Relaxed structures from a DFT study of Ge on Ga's site at the As core of the 90° Shockley partial in GaAs (F-43m)

They can include metastable forms and reference structures, such as a clean host or a free molecule. Learned potentials proposed many of the starting structures, and made any amorphous part.

The defect in the dipole's cell (As288Ga287Ge, charge +1), relaxed in r2SCAN:
576
Lattice="19.6274 -19.6999 0.0151 21.968 19.6999 -0.0305 0 0 16.0337" pbc="T T T"
Ga 22.727 -15.997 0.009
As 15.686 -13.524 0.011
As 22.625 -13.541 0.007
Ga 18.011 -12.704 0.011
As 10.982 -10.251 0.02
As 17.973 -10.246 0.008
Ga 20.294 -9.433 0.006
As 20.325 -6.974 0.006
As 27.194 -6.998 0
Ga 22.641 -6.154 0.003
Ga 29.496 -6.22 0.019
Ga 8.596 -6.115 0.017
Ga 15.706 -6.138 0
As 29.541 -3.759 0.013
As 8.503 -3.66 0.017
As 22.761 -3.693 0.002
Ga 3.81 -2.866 0.013
Ga 18.191 -2.867 0.001
Ga 25.078 -2.867 -0.004
As 18.535 -0.423 0.001
Ga 1.105 0.417 0.02
As 35.46 2.841 0.012
As 21.14 2.872 -0.003
As 14.359 2.998 -0.01
Ga 16.64 3.749 0
Ga 23.467 3.711 -0.005
Ga 37.778 3.723 -0.012
As 30.607 6.097 0.023
As 16.71 6.184 0.005
As 23.579 6.165 -0.002
Ga 19.001 6.99 -0.002
Ga 25.906 6.981 0.003
Ga 32.942 6.963 0.001
As 12.131 9.405 -0.013
As 19.021 9.438 0.002
As 25.945 9.439 -0.002
Ga 14.427 10.195 0.026
Ga 21.317 10.265 -0.007
Ga 28.271 10.262 0.01
As 21.279 12.72 -0.011
As 28.247 12.725 -0.007
Ga 16.685 13.458 -0.011
Ga 23.582 13.544 -0.013
As 23.472 15.999 -0.023
Ga 18.852 16.799 -0.023
As 3.445 -0.416 0.076
Ga 7.908 0.395 0.058
Ga 30.569 3.611 0.107
As 14.402 12.638 0.069
Ga 31.852 -3.071 0.198
Ga 13.889 0.615 0.269
As 32.413 -0.669 0.721
Ga 11.644 0.605 1.302
As 34.715 -0.609 1.744
Ga 12.18 -6.048 1.943
As 12.242 -3.568 1.852
Ga 24.32 0.43 1.939
As 10.97 2.927 1.895
Ga 8.704 7.004 1.945
As 16.988 -16.811 2.013
Ga 19.296 -15.981 2.015
As 19.175 -13.53 2.012
As 26.046 -13.51 1.988
Ga 14.48 -12.735 2.017
Ga 21.482 -12.714 2.009
As 14.47 -10.256 2.009
As 21.441 -10.26 2.007
As 28.305 -10.263 1.989
Ga 30.614 -9.517 2.001
Ga 9.818 -9.386 2.029
Ga 16.807 -9.429 2.014
Ga 23.743 -9.436 2.007
As 30.601 -7.086 2.009
As 16.843 -6.962 2.019
As 23.767 -6.983 2.006
As 9.83 -6.896 2.016
Ga 19.18 -6.151 2.012
Ga 26.07 -6.18 2.003
As 5.024 -3.671 2.026
As 19.307 -3.691 2.017
As 26.161 -3.72 2.001
Ga 35.105 -3.033 2.003
Ga 21.642 -2.857 2.003
Ga 28.462 -2.94 2.02
Ga 14.686 -2.808 1.979
As 28.782 -0.479 1.955
As 21.97 -0.408 1.986
Ga 17.502 0.411 2.032
Ga 39.271 0.437 1.969
As 4.239 2.87 1.998
As 17.716 2.869 2.004
As 24.633 2.876 1.989
Ga 34.167 3.591 2.014
Ga 6.494 3.749 1.96
Ga 20.017 3.7 2.004
Ga 26.999 3.678 2.006
Ga 13.212 3.816 1.968
As 27.086 6.143 2.001
As 34.105 6.084 1.996
As 13.27 6.235 2.001
As 20.126 6.155 2.003
Ga 29.435 6.941 2.04
Ga 15.573 6.98 2.01
Ga 22.432 6.989 2.003
As 15.58 9.417 2.025
As 22.47 9.447 2.001
As 29.465 9.429 2.011
Ga 17.868 10.239 2.007
Ga 24.784 10.273 2.001
As 17.83 12.689 2.006
As 24.759 12.733 1.995
Ga 20.115 13.523 1.994
Ga 27.079 13.569 2
As 20.003 15.978 1.982
Ga 22.284 16.817 1.979
As 21.954 19.274 1.982
Ga 32.883 -6.308 2.111
Ga 7.346 -2.793 2.063
As 15.212 -0.399 2.061
Ga 4.647 0.422 2.064
As 31.717 2.776 2.142
As 32.85 -3.865 2.237
As 7.029 -0.341 2.202
Ga 31.011 0.42 2.453
As 11.756 -0.362 3.633
Ga 11.193 -2.751 3.913
As 38.076 -0.427 3.911
Ga 27.641 0.407 3.913
Ga 35.703 0.429 3.89
Ga 9.859 3.796 3.923
As 9.846 6.228 3.941
As 20.442 -16.823 4.018
Ga 22.736 -15.996 4.021
As 15.682 -13.536 4.015
As 22.621 -13.545 4.014
Ga 18.007 -12.713 4.014
Ga 24.913 -12.725 4.007
As 10.983 -10.257 4.026
As 17.975 -10.256 4.013
As 24.865 -10.278 4.008
Ga 27.16 -9.484 3.998
Ga 13.308 -9.382 4.005
Ga 20.295 -9.44 4.011
As 20.329 -6.982 4.011
As 27.156 -7.049 4.006
As 13.326 -6.895 3.983
Ga 29.463 -6.341 4.013
Ga 22.641 -6.155 4.008
Ga 15.684 -6.106 4.021
Ga 8.674 -6 4.026
As 29.458 -3.924 4.003
As 36.233 -3.764 4.028
As 22.759 -3.698 4.004
As 15.78 -3.641 4.03
As 8.7 -3.494 4.03
Ga 3.784 -2.879 4.018
Ga 25.07 -2.876 4.001
Ga 18.162 -2.847 4.019
As 3.441 -0.424 4.016
As 25.346 -0.422 3.976
Ga 1.125 0.422 3.993
Ga 14.055 0.395 4.047
Ga 20.873 0.423 4.026
As 28.146 2.83 4.026
As 14.285 2.868 3.956
As 21.153 2.874 4.005
As 35.421 2.867 3.998
As 7.575 2.994 3.989
Ga 16.579 3.682 4.002
Ga 23.482 3.707 3.998
Ga 37.763 3.709 3.978
As 16.68 6.137 4.012
As 23.594 6.167 4.001
Ga 12.136 7.011 4.003
Ga 18.978 6.961 4.006
Ga 25.922 6.993 4.003
Ga 32.941 6.954 4.01
As 12.127 9.44 4.009
As 19.009 9.414 4.006
As 25.968 9.46 4.001
Ga 14.434 10.192 4.035
Ga 21.305 10.251 4.005
Ga 28.3 10.301 4.008
As 21.269 12.707 3.999
As 28.307 12.785 3.998
Ga 16.685 13.482 4.016
Ga 23.571 13.533 3.996
As 23.453 15.987 3.985
Ga 18.85 16.819 3.978
As 18.526 -0.405 4.076
Ga 30.563 3.617 4.135
As 30.598 6.1 4.072
As 14.418 12.626 4.075
Ga 31.663 -3.044 4.244
Ga 8.069 0.605 4.288
As 31.156 -0.638 4.764
Ga 10.308 0.595 5.327
As 28.856 -0.622 5.766
As 34.776 -0.477 5.925
Ga 39.252 0.425 5.929
As 10.94 2.919 5.905
As 16.963 -16.82 6.015
Ga 19.278 -15.993 6.019
As 19.165 -13.539 6.021
As 26.045 -13.507 6.025
Ga 14.514 -12.693 6.018
Ga 21.474 -12.723 6.02
As 21.433 -10.267 6.018
As 28.308 -10.264 6.002
As 14.488 -10.229 6.006
Ga 30.608 -9.49 6.03
Ga 9.818 -9.387 6.029
Ga 16.821 -9.419 6.015
Ga 23.735 -9.446 6.01
As 30.601 -7.058 6.039
As 16.857 -6.961 6.01
As 23.755 -6.995 6.014
As 9.829 -6.899 6.028
Ga 19.191 -6.15 6.014
Ga 26.058 -6.206 6.012
Ga 12.177 -6.049 6.007
As 26.126 -3.758 6.012
As 4.998 -3.701 6.014
As 19.319 -3.695 6.01
As 12.23 -3.564 6.005
Ga 28.422 -3.027 5.986
Ga 21.653 -2.863 6.011
Ga 35.078 -2.942 6.015
Ga 7.306 -2.813 6.014
As 21.991 -0.416 6.021
Ga 24.308 0.441 6.002
As 4.235 2.875 6.013
As 17.695 2.865 6.012
As 24.619 2.885 6.01
Ga 13.231 3.709 5.97
Ga 20.01 3.689 6.005
Ga 26.971 3.703 6.003
Ga 34.235 3.703 6.037
Ga 6.501 3.752 6.018
As 20.121 6.148 6.009
As 13.256 6.159 5.99
As 27.076 6.162 6.014
As 34.158 6.161 6.01
Ga 8.709 6.996 5.963
Ga 15.552 6.956 6.016
Ga 22.431 6.978 6.005
Ga 29.417 6.979 6.047
As 15.572 9.4 6.035
As 22.467 9.436 6.006
As 29.457 9.453 6.021
Ga 17.865 10.22 6.01
Ga 24.781 10.259 6.005
As 17.836 12.668 6.007
As 24.749 12.717 5.999
Ga 20.114 13.529 6
Ga 27.066 13.545 5.996
As 20.003 15.988 5.987
Ga 22.287 16.826 5.988
As 21.973 19.286 5.963
Ga 32.894 -6.294 6.09
Ga 14.642 -2.78 6.056
As 6.748 -0.404 6.095
Ga 4.468 0.412 6.054
Ga 17.326 0.42 6.073
As 31.91 2.83 6.148
As 32.867 -3.857 6.169
As 14.933 -0.331 6.197
Ga 32.551 0.451 6.45
As 10.197 -0.39 7.637
Ga 10.815 -2.776 7.913
As 25.513 -0.421 7.943
Ga 27.904 0.422 7.903
Ga 35.935 0.4 7.875
Ga 9.873 3.766 7.925
As 20.433 -16.825 8.026
Ga 22.727 -15.997 8.026
As 15.685 -13.525 8.025
As 22.626 -13.54 8.024
Ga 18.009 -12.705 8.027
Ga 24.908 -12.682 8.016
As 10.982 -10.245 8.037
As 17.973 -10.246 8.024
As 24.879 -10.238 8.016
Ga 13.318 -9.41 8.014
Ga 20.294 -9.432 8.023
Ga 27.182 -9.443 8.005
As 20.327 -6.974 8.023
As 27.199 -6.993 8.017
As 13.357 -6.939 7.99
Ga 22.643 -6.152 8.02
Ga 29.501 -6.207 8.035
Ga 8.596 -6.115 8.034
Ga 15.707 -6.137 8.017
As 36.228 -3.795 8
As 8.503 -3.66 8.034
As 15.834 -3.682 8.012
As 22.766 -3.691 8.019
As 29.559 -3.747 8.027
Ga 3.809 -2.867 8.03
Ga 18.192 -2.866 8.018
Ga 25.084 -2.863 8.011
As 18.536 -0.422 8.018
As 38.225 -0.434 7.964
Ga 1.101 0.416 8.039
Ga 20.855 0.424 8.003
As 35.449 2.834 8.015
As 7.63 2.876 7.999
As 21.141 2.873 8.014
As 28.185 2.86 7.984
As 14.359 2.998 8.007
Ga 16.64 3.749 8.016
Ga 23.468 3.711 8.011
Ga 37.763 3.72 8.002
As 30.603 6.112 8.045
As 9.841 6.2 7.961
As 16.709 6.185 8.02
As 23.58 6.165 8.015
Ga 12.137 6.974 7.992
Ga 19.001 6.992 8.014
Ga 25.908 6.98 8.018
Ga 32.939 6.97 8.012
As 12.132 9.407 8.003
As 19.021 9.44 8.018
As 25.946 9.439 8.015
Ga 14.427 10.199 8.04
Ga 21.317 10.266 8.01
Ga 28.272 10.261 8.027
As 21.278 12.721 8.006
As 28.247 12.724 8.011
Ga 16.686 13.462 8.005
Ga 23.581 13.545 8.004
As 23.47 16 7.995
Ga 18.849 16.801 7.994
As 3.442 -0.417 8.094
Ga 7.907 0.395 8.075
Ga 30.58 3.631 8.09
As 14.403 12.641 8.08
Ga 31.865 -3.019 8.226
Ga 13.889 0.616 8.285
As 32.431 -0.629 8.73
Ga 11.644 0.605 9.319
As 34.722 -0.618 9.744
As 12.242 -3.568 9.869
As 10.97 2.927 9.911
As 16.987 -16.812 10.024
Ga 19.295 -15.981 10.03
As 19.174 -13.531 10.028
As 26.046 -13.509 10.005
Ga 14.48 -12.734 10.03
Ga 21.482 -12.714 10.026
As 14.47 -10.255 10.025
As 21.442 -10.259 10.024
As 28.305 -10.262 10.005
Ga 30.613 -9.515 10.018
Ga 9.818 -9.385 10.046
Ga 16.807 -9.428 10.031
Ga 23.744 -9.434 10.023
As 30.603 -7.084 10.024
As 16.843 -6.962 10.036
As 23.77 -6.981 10.023
As 9.83 -6.896 10.033
Ga 19.18 -6.15 10.029
Ga 26.073 -6.177 10.018
Ga 12.18 -6.048 9.96
As 5.023 -3.671 10.043
As 19.308 -3.69 10.034
As 26.166 -3.717 10.017
Ga 35.107 -3.037 10.018
Ga 21.643 -2.856 10.019
Ga 28.468 -2.936 10.027
Ga 14.686 -2.808 9.996
As 28.798 -0.475 9.98
As 21.976 -0.408 10.003
Ga 17.501 0.412 10.048
Ga 24.329 0.428 9.952
Ga 39.265 0.436 9.99
As 4.239 2.87 10.015
As 17.716 2.869 10.021
As 24.634 2.875 10.005
Ga 34.165 3.596 10.014
Ga 6.494 3.75 9.976
Ga 20.017 3.7 10.02
Ga 27 3.676 10.01
Ga 13.212 3.815 9.985
As 27.086 6.142 10.018
As 34.105 6.088 10.007
As 13.27 6.234 10.017
As 20.126 6.155 10.019
Ga 8.704 7.005 9.961
Ga 15.573 6.979 10.025
Ga 22.431 6.99 10.019
As 15.58 9.416 10.039
As 22.469 9.447 10.017
As 29.464 9.431 10.033
Ga 17.868 10.239 10.024
Ga 24.784 10.274 10.017
As 17.829 12.69 10.022
As 24.759 12.733 10.012
Ga 20.114 13.524 10.012
Ga 27.078 13.569 10.018
As 20.001 15.979 9.999
Ga 22.283 16.817 9.998
As 21.95 19.274 10.005
Ga 32.888 -6.314 10.126
Ga 7.345 -2.793 10.08
As 15.212 -0.399 10.077
Ga 4.646 0.421 10.081
As 31.715 2.789 10.143
Ga 29.433 6.945 10.055
As 32.858 -3.877 10.245
As 7.029 -0.341 10.219
Ga 31.04 0.427 10.436
As 11.756 -0.363 11.649
Ga 11.193 -2.751 11.93
As 38.06 -0.427 11.938
Ga 27.646 0.407 11.93
Ga 35.681 0.437 11.857
Ga 9.859 3.796 11.94
As 20.443 -16.822 12.033
Ga 22.737 -15.995 12.037
As 15.682 -13.536 12.03
As 22.622 -13.545 12.03
Ga 18.008 -12.713 12.03
Ga 24.913 -12.724 12.024
As 10.983 -10.259 12.044
As 17.975 -10.256 12.029
As 24.867 -10.277 12.024
Ga 27.162 -9.482 12.014
Ga 13.308 -9.384 12.021
Ga 20.295 -9.439 12.028
As 20.329 -6.982 12.027
As 27.158 -7.045 12.022
As 13.325 -6.897 12
Ga 29.467 -6.339 12.028
Ga 22.641 -6.154 12.024
Ga 15.683 -6.107 12.037
Ga 8.674 -6 12.044
As 29.457 -3.915 12.02
As 36.234 -3.764 12.045
As 22.759 -3.698 12.02
As 15.78 -3.642 12.047
As 8.7 -3.494 12.047
Ga 3.784 -2.878 12.035
Ga 25.071 -2.876 12.016
Ga 18.162 -2.848 12.034
As 3.441 -0.424 12.034
As 25.349 -0.423 11.995
Ga 1.126 0.423 12.011
Ga 20.872 0.423 12.04
As 28.137 2.83 12.043
As 14.285 2.867 11.973
As 21.153 2.874 12.02
As 35.426 2.873 12
As 7.574 2.994 12.005
Ga 16.579 3.681 12.018
Ga 23.482 3.707 12.013
Ga 37.772 3.711 11.991
As 16.68 6.137 12.028
As 9.846 6.228 11.958
As 23.593 6.167 12.017
Ga 12.136 7.009 12.019
Ga 18.977 6.961 12.022
Ga 25.921 6.992 12.018
Ga 32.945 6.95 12.022
As 12.127 9.438 12.025
As 19.009 9.414 12.023
As 25.968 9.46 12.017
Ga 21.305 10.251 12.021
Ga 28.299 10.302 12.027
As 21.269 12.707 12.016
As 28.306 12.785 12.016
Ga 16.685 13.477 12.036
Ga 23.571 13.532 12.013
As 23.454 15.987 12.003
Ga 18.851 16.82 11.997
As 18.525 -0.405 12.092
Ga 14.055 0.394 12.064
Ga 30.543 3.612 12.12
As 30.601 6.097 12.096
Ga 14.437 10.182 12.052
As 14.422 12.614 12.088
Ga 31.679 -3.079 12.255
Ga 8.069 0.605 12.304
As 31.134 -0.649 12.785
Ga 10.309 0.595 13.344
As 28.843 -0.614 13.806
As 34.785 -0.464 13.939
Ga 39.251 0.428 13.943
As 10.94 2.919 13.922
As 16.966 -16.818 14.031
Ga 19.282 -15.992 14.036
As 19.165 -13.538 14.038
As 26.044 -13.508 14.042
Ga 14.517 -12.698 14.035
Ga 21.475 -12.722 14.036
As 21.434 -10.267 14.035
As 28.306 -10.266 14.018
As 14.486 -10.233 14.022
Ga 30.607 -9.495 14.046
Ga 9.818 -9.39 14.047
Ga 16.82 -9.422 14.032
Ga 23.735 -9.445 14.027
As 16.856 -6.963 14.027
As 23.755 -6.995 14.03
As 9.829 -6.901 14.045
Ga 19.189 -6.151 14.03
Ga 26.058 -6.207 14.028
Ga 12.177 -6.051 14.024
As 26.123 -3.757 14.029
As 4.999 -3.701 14.031
As 19.317 -3.696 14.026
As 12.23 -3.565 14.022
Ga 28.419 -3.027 14.005
Ga 35.071 -2.969 14.036
Ga 21.651 -2.864 14.027
Ga 7.307 -2.812 14.03
As 21.986 -0.416 14.035
Ga 24.3 0.442 14.015
As 4.235 2.875 14.029
As 17.695 2.865 14.028
As 24.617 2.886 14.027
Ga 13.231 3.708 13.987
Ga 20.01 3.688 14.022
Ga 26.967 3.707 14.021
Ga 6.501 3.752 14.035
As 20.121 6.148 14.026
As 13.256 6.158 14.007
As 27.073 6.164 14.031
As 34.156 6.154 14.028
Ga 8.709 6.994 13.979
Ga 15.552 6.953 14.034
Ga 22.43 6.978 14.021
As 22.467 9.436 14.023
As 29.457 9.45 14.039
Ga 17.866 10.217 14.028
Ga 24.781 10.259 14.021
As 17.838 12.666 14.026
As 24.75 12.717 14.015
Ga 20.116 13.528 14.018
Ga 27.066 13.546 14.013
As 20.004 15.988 14.004
Ga 22.289 16.826 14.005
As 21.971 19.286 13.981
As 30.598 -7.063 14.055
Ga 32.898 -6.323 14.104
Ga 14.642 -2.781 14.073
As 6.749 -0.404 14.111
Ga 4.47 0.412 14.071
Ga 17.325 0.419 14.089
Ga 34.279 3.696 14.053
Ga 29.415 6.975 14.066
As 15.573 9.397 14.054
As 32.866 -3.883 14.184
As 14.933 -0.332 14.214
As 31.931 2.831 14.169
Ge 32.542 0.417 14.473
As 10.198 -0.39 15.654
Ga 10.816 -2.776 15.93
Ga 27.872 0.426 15.939
Ga 35.932 0.413 15.918
Ga 9.873 3.765 15.942
As 20.434 -16.824 16.043
Ga 24.908 -12.684 16.033
As 24.877 -10.24 16.033
Ga 13.317 -9.413 16.031
Ga 27.18 -9.447 16.022
As 13.356 -6.942 16.007
As 36.229 -3.794 16.022
As 15.833 -3.683 16.029
As 25.494 -0.422 15.959
As 38.22 -0.434 15.977
Ga 20.853 0.424 16.019
As 7.63 2.875 16.015
As 28.175 2.859 16.004
As 9.84 6.2 15.978
Ga 12.138 6.972 16.009
